Calculated properties

## GeSi6C (space group Amm2), uniaxial [001] strain of -0.75%
MVS results
N(E) within ~0.2 eV of E_F: 0.056 states/eV per atom

## VW (space group R-3m)
RPA@r2SCAN results
relative energy vs. the Cmmm polymorph: 398.1 meV/atom

## Ti3PtO (space group Pm-3m)
DFT (PBEsol) results
remark: without LO-TO splitting
highest optical phonon frequency at Γ: 638 1/cm

## Pd3Ni13 (space group P-6m2)
hybrid DFT (HSE06) results
computed VBM–CBM gap: 0.00 eV

## HfSn2SSe5 (space group P3m1)
PET-OMat-S+D3(BJ) (machine-learned potential) results
single-crystal elastic constant C44: 8.08 GPa
isotropic Poisson ratio (VRH): 0.265

## LiPt4PdSb (space group P4/mmm)
WC results
N(E) within ~0.2 eV of E_F: 0.618 states/eV per atom

## YScN2 (space group C2/m), uniaxial [010] strain of -4.5%
DFT (r2SCAN) results
computed VBM–CBM gap: 0.23 eV

## Fe3PdPtNi7 (space group Pmmm)
r2SCAN+rVV10 results
total magnetic moment per atom: 1.28 μB/atom

## V5Ru2Fe (space group I4/mmm), uniaxial [001] strain of +2%
DFT (LDA) results
N(E) within ~0.2 eV of E_F: 0.928 states/eV per atom

## HfMoS2Te2 (space group P-6m2)
hybrid DFT (HSE06) results
remark: doubtful: it includes the strain energy of another functional's geometry
ΔE_f: -0.91 eV atom⁻¹

## β-MnNi
DFT (LDA) results
total magnetic moment per atom: 2.13 μB/atom

## Nb2Pt5Al (space group Pmmm)
PET-OMat-S (machine-learned potential) results
bulk modulus B: 230 GPa